First-principles data

Ni₂CrSnO₆ [R3] was studied in r²SCAN+U, where its resistivity times mean free path along worst axis equals 52.1 ×10⁻¹⁶ Ω m² and its spin polarisation of current equals 100 %.

MnCoAl₂ [P4/mmm] was studied in DFT (r2SCAN), where its field gradient Vzz (Mn) equals -0.80 ×10²¹ V/m², its field gradient's asymmetry (Mn) equals 0.00, its quadrupole coupling size (Mn) equals 6.41 MHz, its highest NQR line (Mn) equals 1.92 MHz, its field gradient Vzz (Co) equals 3.49 ×10²¹ V/m² and its field gradient's asymmetry (Co) equals 0.00.